Computed values

* Y5Pt3 in P63/mcm, (11-22) surface: r²SCAN workfunction 3.18 eV
* orthorhombic SrPd4As2(130) surface in Cmmm: r²SCAN workfunction 3.90 eV